| Crystal | Space group | Method | Largest atomic moment [μB] | Magnetisation [T] | Size of the spin polarisation at Fermi level [%] | Lead of parallel spins over the best other order [meV per magnetic atom] | experiment |
|---|---|---|---|---|---|---|---|
| FeCo | P63/mmc | r2SCAN | 2.97 | 2.34 | 36 | 177 | FeCo (Pm-3m): ordered moment 2.8 μB (for Fe, ordered alloy, approximate, neutron diffraction and magnetization); FeCo (phase not stated): saturation magnetisation 2.4 T (Permendur, nominal 50% Co 50% Fe) |